Task: estimate the HSE12s result for PdGa2F8 [C2/m] (remark: doubtful: a missing or small moment may come from starting with too little spin, or none).
Answer: calculated smallest direct gap 3.612 eV